{"formula": "reaction MoO(EtCp)* → Mo(EtCp)* + O* on Mo(110)", "xc": "r2SCAN+rVV10//rev-vdW-DF2", "remark": "this method puts whole depositions too far uphill", "reaction energy with each species adsorbed separately [eV]": -0.01}
{"formula": "AuBa", "sg": "#62", "case": "relaxed using the r2SCAN functional, b the shortest axis and a the longest", "xc": "r2SCAN with spin–orbit coupling + Boltzmann transport with a constant mean free path", "remark": "not checked against measurements", "[ρ(B) − ρ(0)]/ρ(0) (orbital, B ⊥ J, mean of three axes, Bλ = 100 T nm) [%]": 2.6, "[ρ(B) − ρ(0)]/ρ(0) (orbital, B ⊥ J, mean of three axes, Bλ = 1000 T nm) [%]": 87, "longitudinal orbital magnetoresistance Δρ/ρ at Bℓ = 100 T nm, averaged over three axes [%]": 1.0, "longitudinal orbital magnetoresistance Δρ/ρ at Bℓ = 1000 T nm, averaged over three axes [%]": 20}
{"formula": "aqueous-phase Ge–H scission of GeF3-H by the HF2⁻ ion", "case": "with 3 extra explicit water molecules and 1 M etchant, via an associative route", "xc": "LC-ωPBE-D3(BJ)/SMD//B3LYP-D4", "remark": "this method missed its lab check; no saddle was found, so a constrained structure stands in for it; in ωB97M-V/SMD it lies below a neighboring minimum, so is no barrier from that side", "activation free energy from the separated reactants to the first transition state (Ge–F bond formation) at 25 °C [kJ mol⁻¹]": 34.2}
{"formula": "an isolated pair of neutral Co and Mo atoms", "case": "lowest electronic state found, classical scattering by the repulsive part of the potential, by centre-of-mass energy", "xc": "scalar-relativistic ωB97M-V", "remark": "not checked against measurements", "momentum-transfer cross section at 100 eV [Å²]": 3.58, "momentum-transfer cross section at 300 eV [Å²]": 2.34, "momentum-transfer cross section at 1000 eV [Å²]": 1.36, "momentum-transfer cross section at 3000 eV [Å²]": 0.726}
{"formula": "I in place of one Rh atom in the top plane of the Rh(110) surface", "case": "I relaxes off the site", "xc": "rev-vdW-DF2", "remark": "metastable, as the impurity lies lower away from the site", "height h of I above the top atoms of the bare surface [Å]": 0.99, "off-site relaxation distance of iodine [Å]": 1.50, "r(I–nearest Rh) [Å]": 2.72, "atoms-in-molecules (AIM) charge of iodine [e]": -0.03, "Δr_max (host atoms) [Å]": 0.05}
{"formula": "the reaction AlH(CH3)2F* → AlH(CH3)2* + F* on Al-terminated Al3Ta(110)", "xc": "r2SCAN+rVV10//rev-vdW-DF2", "remark": "the same calculation in rev-vdW-DF2 missed its lab check", "transition-state energy relative to the adsorbed reactant [eV]": 0.64}
{"formula": "H_i near the a-Al2O3/a-InGaZnO4 interface", "case": "1.7 Å from interface 1 in a-InGaZnO4, bonded to 1 O for q = +1 and to 1 Ga + 1 In for q = -1", "xc": "DFT-r2SCAN", "remark": "one site in one model; one charge is only metastable; its depth differs with its charge; the same calculation in HSE06 missed its lab check", "(+1/-1) charge transition level above the VBM of amorphous InGaZnO4 [eV]": 2.80}
{"formula": "amorphous-phase Ga2O3", "case": "O atom (neighbours Ga at 1.93 Å (which has 4 O), Ga at 1.94 Å (4 O), Ga at 2.07 Å (5 O), Ga at 2.30 Å (5 O)), defect-free quenched configuration #1, spectral broadening 1 eV, measured ZnO peak used as the energy calibration standard", "xc": "r2SCAN with half a core hole", "remark": "such values missed their lab check; a learned potential made the glass", "photon energy at which the O K-edge absorption cross section first reaches 0.25 Mb [eV]": 533.17, "centroid energy of the O K-edge absorption spectrum between 528 and 548 eV [eV]": 538.79, "energy of the 1st of 2 peaks in the oxygen K-edge X-ray absorption spectrum [eV]": 535.4, "O K-edge photoabsorption peak location (no. 2 of 2) [eV]": 539.0}